Computed values

r2SCAN+U predicts that the (10$\bar{1}$0) surface plane of potassium nickel chloride KNiCl$_3$ (P6$_3$cm) (top layer Cl, then KNiCl) has a site-projected magnetic moment of the outermost Ni atoms of 1.67 μ_B. r2SCAN with HSE06 band edges predicts that $\mathrm{H_{i}}$ in copper molybdenum oxide Cu$_2$MoO$_4$ (Fddd) (Δμ at the growth limit of lowest defect ΔH$_f$) has a formation energy (charge +1, Fermi level at VBM) of 0.45 eV, a formation energy (charge 0, Fermi level at VBM) of 1.52 eV and a formation energy (charge -1, Fermi level at VBM) of 2.66 eV. r2SCAN with HSE06 band edges predicts that O vacancy in Ba3Zr2O7 (I4/mmm) (site 2b at 0 0 0.5) (remark: further charges may be stable) has a transition level ε(2+/+) measured from the VBM of 3.47 eV, a transition level ε(2+/+) measured down from the CBM of 1.21 eV, a transition level ε(+/0) measured from the VBM of 4.40 eV and a transition level ε(+/0) measured down from the CBM of 0.29 eV. r2SCAN+rVV10 gives $\mathrm{V_{Te}}^{×}$ in In$_2$Te$_5$(I) (Cc) (Wyckoff 4a, (x, y, z) = (0.49, 0.27, 0.74), Te-rich chemical potentials) an unrelaxed E$_{form}$ of 1.86 eV and a change in total magnetization of 0.0 μ_B.